Compound & Case & Method & Remark & Phonon thermal conductivity at 300 K and a defect density of 1 × 10¹⁷ cm⁻³ [W/(m·K)] & Lattice thermal conductivity at 300 K for a defect concentration of 1 × 10¹⁸ cm⁻³ [W/(m·K)] & κ$_{L}$ at 300 K with 1 × 10¹⁹ defects/cm³ [W/(m·K)] & Phonon thermal conductivity at 300 K and a defect density of 1 × 10²⁰ cm⁻³ [W/(m·K)] \\
\hline
3C-SiC & molybdenum-on-silicon substitution ($\mathrm{Mo_{Si}}$), charge state 0, 2 unpaired spins & HSE06 (partly with r²SCAN force constants) + T-matrix and Boltzmann transport & the same calculation in r2SCAN missed its lab check; leaves out scattering by the defect's spin or reorientation; may not be converged in the phonon mesh; from a small supercell, whose images affect the defect strongly & 536 & 505 & 406 & 224 \\